According to PW91, Sc2GaAlO6 (P-6m2) has an electron effective mass m* of 0.55 m_0.